Simulation summary

ωB97X-D3(BJ) predicts that gaseous SiMe2(NHMe)⁻ (singlet, anion of: dimethyl(methylamido)silicon) has a distance from the Si centre to the nearest ligand C atom of 1.946 Å, a center-to-ligand d_max(Si–C) of 1.957 Å, a d(Si–N) of 1.820 Å, a C–Si–C angle of 96 deg, a smallest angle between Si–C and Si–N bonds at the same Si atom of 99 deg and a largest ∠C–Si–N of 102 deg.
ωB97X-D3(BJ) predicts that gaseous SiMe2(NMe2)⁻ (singlet, anion of: (dimethylamido)dimethylsilicon) has a distance from the Si centre to the nearest ligand C atom of 1.944 Å, a center-to-ligand d_max(Si–C) of 1.956 Å, a d(Si–N) of 1.827 Å, a C–Si–C angle of 97 deg, a smallest angle between Si–C and Si–N bonds at the same Si atom of 100 deg and a largest ∠C–Si–N of 102 deg.
ωB97X-D3(BJ) predicts that gaseous SiMe3(CH2tBu) (name: trimethyl(neopentyl)silane) has a distance from the Si centre to the nearest ligand C atom of 1.877 Å, a center-to-ligand d_max(Si–C) of 1.888 Å, a minimum C-Si-C angle of 106 deg and a widest C–Si–C angle of 115 deg.
ωB97X-D3(BJ) predicts that gaseous SiMe2(nBu)⁻ (singlet, anion of: butyldimethylsilicon) has a distance from the Si centre to the nearest ligand C atom of 1.947 Å, a center-to-ligand d_max(Si–C) of 1.955 Å, a minimum C-Si-C angle of 96 deg and a widest C–Si–C angle of 100 deg.
ωB97X-D3(BJ) predicts that gaseous SiMe3(OEt) (name: ethoxytrimethylsilane) has a distance from the Si centre to the nearest ligand C atom of 1.861 Å, a center-to-ligand d_max(Si–C) of 1.871 Å, a d(Si–O) of 1.658 Å, a minimum C-Si-C angle of 109 deg, a widest C–Si–C angle of 111 deg and a smallest angle between Si–C and Si–O bonds at the same Si atom of 105 deg.
ωB97X-D3(BJ) predicts that gaseous SiCpCl3 (name: trichloro(cyclopentadienyl)silane) has a distance from the Si centre to the nearest ligand C atom of 1.861 Å, a center-to-ligand d_max(Si–C) of 3.555 Å, a distance from the Si centre to the nearest ligand Cl atom of 2.024 Å, a center-to-ligand d_max(Si–Cl) of 2.036 Å, a minimum Cl-Si-Cl angle of 108 deg and a widest Cl–Si–Cl angle of 109 deg.
ωB97X-D3(BJ) gives gaseous CH2SiMe3⁺ (singlet, rearranged, cation of: trimethylsilylmethyl radical) a Si-C distance (min.) of 1.804 Å and a C-H distance (min.) of 1.096 Å.
ωB97X-D3(BJ) gives gaseous SiMe3(NHSiMe3)⁺ (doublet, cation of: hexamethyldisilazane (HMDS)) a distance from the Si centre to the nearest ligand C atom of 1.852 Å, a center-to-ligand d_max(Si–C) of 1.859 Å, a Si–N distance (center to ligand) of 1.838 Å, a C-Si-C angle (at the central atom) of 114 degrees, a smallest C-Si-N angle (at the central atom) of 102 degrees and a largest C-Si-N angle (at the central atom) of 106 degrees.
ωB97X-D3(BJ) predicts that gaseous SiMe2(tBu)⁺ (singlet, cation of: (tert-butyl)dimethylsilicon) has a distance from the Si centre to the nearest ligand C atom of 1.828 Å, a center-to-ligand d_max(Si–C) of 1.842 Å, a minimum C-Si-C angle of 118 deg and a widest C–Si–C angle of 122 deg.
ωB97X-D3(BJ) predicts that gaseous Si(allyl)F3⁻ (doublet, anion of: (allyl)trifluorosilane) (remark: the ion is at best metastable) has a distance from the Si centre to the nearest ligand C atom of 1.930 Å, a center-to-ligand d_max(Si–C) of 2.402 Å, a distance from the Si centre to the nearest ligand F atom of 1.655 Å, a center-to-ligand d_max(Si–F) of 1.691 Å, a minimum F-Si-F angle of 90 deg and a widest F–Si–F angle of 114 deg.
ωB97X-D3(BJ) gives gaseous SiCpH2 (name: (cyclopentadienyl)dihydridosilicon) a distance from the Si centre to the nearest ligand C atom of 1.913 Å, a center-to-ligand d_max(Si–C) of 3.466 Å, a Si–H distance (center to ligand) of 1.495 Å, a smallest Cp(centroid)–Si–H angle of 82 deg, a max ∠(Cp–Si–H) of 121 deg and a H–Si–H angle of 110 deg.
ωB97X-D3(BJ) predicts that gaseous SiMe3(NEt2) (name: (diethylamino)trimethylsilane) has a distance from the Si centre to the nearest ligand C atom of 1.871 Å, a center-to-ligand d_max(Si–C) of 1.878 Å, a d(Si–N) of 1.728 Å, a minimum C-Si-C angle of 108 deg, a widest C–Si–C angle of 110 deg and a smallest angle between Si–C and Si–N bonds at the same Si atom of 109 deg.
PBE0-D3(BJ) predicts that gaseous SiMe3(OtBu) has a minimum Si-C distance from the central atom to a ligand of 1.863 Å, a longest Si–C coordination distance at the Si center of 1.873 Å, a R(Si-O), central atom-ligand of 1.648 Å, a q(Si) of the central atom, IAO of 1.38 e and a QTAIM charge on the central Si of 2.97 e.
ωB97X-D3(BJ) gives gaseous SiCpF⁺ (doublet, cation of: (cyclopentadienyl)fluorosilicon) a distance from the Si centre to the nearest ligand C atom of 2.058 Å, a center-to-ligand d_max(Si–C) of 2.198 Å, a d(Si–F) of 1.588 Å and a ∠(Cp_cent–Si–F) of 138 deg.
ωB97X-D3(BJ) predicts that gaseous SiMe2(OEt) (name: ethoxodimethylsilicon) has a distance from the Si centre to the nearest ligand C atom of 1.871 Å, a center-to-ligand d_max(Si–C) of 1.881 Å, a d(Si–O) of 1.658 Å, a C–Si–C angle of 111 deg, a smallest angle between Si–C and Si–O bonds at the same Si atom of 105 deg and a largest ∠C–Si–O of 110 deg.
ωB97X-D3(BJ) gives gaseous SiMe2(nBu) (name: butyldimethylsilicon) a distance from the Si centre to the nearest ligand C atom of 1.881 Å, a center-to-ligand d_max(Si–C) of 1.889 Å, a minimum C-Si-C angle of 109 deg and a widest C–Si–C angle of 110 deg.
ωB97X-D3(BJ) predicts that gaseous SiMe3(OiPr) (name: isopropoxytrimethylsilane) has a distance from the Si centre to the nearest ligand C atom of 1.861 Å, a center-to-ligand d_max(Si–C) of 1.871 Å, a d(Si–O) of 1.656 Å, a minimum C-Si-C angle of 109 deg, a widest C–Si–C angle of 111 deg and a smallest angle between Si–C and Si–O bonds at the same Si atom of 106 deg.
r²SCAN predicts that SiC (space group P63mc) (4H polytype, in hydrostatic tension) has a shortest Si–C bond length at peak stress among bonds present in the unstrained crystal of 2.18 Å and a max. Si-C interatomic distance at max. stress (zero-strain neighbor list) of 2.24 Å.
ωB97X-D3(BJ) predicts that gaseous SiMe3(CH2tBu)⁺ (doublet, cation of: trimethyl(neopentyl)silane) has a distance from the Si centre to the nearest ligand C atom of 1.842 Å, a center-to-ligand d_max(Si–C) of 2.188 Å, a minimum C-Si-C angle of 97 deg and a widest C–Si–C angle of 116 deg.
ωB97X-D3(BJ) predicts that gaseous SiMe3(iBu)⁺ (doublet, cation of: isobutyltrimethylsilane) has a distance from the Si centre to the nearest ligand C atom of 1.843 Å, a center-to-ligand d_max(Si–C) of 2.197 Å, a minimum C-Si-C angle of 99 deg and a widest C–Si–C angle of 118 deg.
ωB97X-D3(BJ) predicts that gaseous SiMe2(OtBu)⁻ (singlet, anion of: (tert-butoxo)dimethylsilicon) has a distance from the Si centre to the nearest ligand C atom of 1.935 Å, a center-to-ligand d_max(Si–C) of 1.946 Å, a d(Si–O) of 1.765 Å, a C–Si–C angle of 97 deg, a smallest angle between Si–C and Si–O bonds at the same Si atom of 95 deg and a largest ∠C–Si–O of 99 deg.
ωB97X-D3(BJ) gives gaseous SiCpCl⁺ (doublet, cation of: chloro(cyclopentadienyl)silicon) a distance from the Si centre to the nearest ligand C atom of 2.061 Å, a center-to-ligand d_max(Si–C) of 2.247 Å, a d(Si–Cl) of 2.043 Å and an angle between the Si–Cl bond and the Si–Cp centroid vector of 140 deg.